DFT results

At the HSE level, CoCuAl [I4mm, tetragonal] (uniaxially strained by +1.5% along [100]) shows a density of states N(E) averaged over approximately E_F ± 0.2 eV of 0.268 states/eV per atom and a mean Fermi velocity ⟨v_F⟩ of 7.423 10⁵ m/s.

According to PET-OMat-S (machine-learned potential), Pt₅CuZn₄ [P4/mmm, tetragonal] has an incompressibility of 175 GPa.

According to GGA-PBEsol, NiAg2Cu2Ir2 [P1] (P1 order with 46% unlike pairs) has a density of states N(E) averaged over approximately E_F ± 0.4 eV of 0.881 states/eV per atom and an energy measured from that of the Cm ordering with an unlike-pair fraction of 82% of -104.3 meV atom⁻¹.

According to r2SCAN+D3(BJ), C₁₀H₅FN₂ [P1̄, triclinic] (remark: without LO-TO splitting) has a highest Γ-point phonon frequency of 3227 cm⁻¹.

According to HSE, Al₂InAs₃ [Cmc2₁, orthorhombic] (+1.5% strain along the [001] axis, no transverse cell relaxation) has an average nearest-neighbor distance ⟨d_NN⟩ of 2.495 Å, a smallest first-neighbour distance of indium of 2.647 Å and a longest In bond length in the first coordination shell of 2.660 Å.

At the LDA level, PtAuF₄ [C2/m, monoclinic] shows an average volume per atom of 15 Å^3/atom.

According to RPA@r2SCAN, KHgH3 [Pm-3m] has a ΔH_f of 0.2 eV atom⁻¹.

According to PET-MAD-S 1.6 (machine-learned potential), PbZn4S3Se2 [Imm2] has a ΔH_f of -0.8 eV atom⁻¹.

According to GGA-PBEsol, MoTlOF₂ [Imma, orthorhombic] (C2/m-ordered) has an average volume per atom of 14 Å^3/atom.

According to GGA-PBEsol, InGa₅P₂As₄ [Pm, monoclinic] has a directional harmonic mean hole mass ⟨1/m_h*⟩⁻¹ of 0.095 m₀.

At the GGA-PBEsol level, Ag2HgGeSe4 [Pmn21] (+2% biaxial strain in the (001) plane, other dimensions held) shows an E_strain of 6.817 meV atom⁻¹ and a direction-averaged in-plane stress σ_ip (positive for tension) of 2.106 GPa.

At the GGA-PBEsol level, TiCoCuZn [F4̄3m, cubic] shows an elastic-constant Debye temperature T_D of 363.4 K.

At the r²SCAN level, HfZr2Pt4As4 [I-42m] shows an average volume per atom of 21 Å^3/atom.

According to LDA, TiNb₂AlC₂ [P6₃/mmc, hexagonal] has a density of states N(E) averaged over approximately E_F ± 0.4 eV of 0.309 states/eV per atom.

At the GGA-PBEsol level, rock-salt yttrium monoselenide [Fm3̄m, cubic] shows a density of states N(E) averaged over approximately E_F ± 0.2 eV of 0.492 states/eV per atom and a mean Fermi velocity ⟨v_F⟩ of 8.498 10⁵ m/s.

According to r²SCAN, AgPS [Pnma, orthorhombic] has an average volume per atom of 21 Å^3/atom.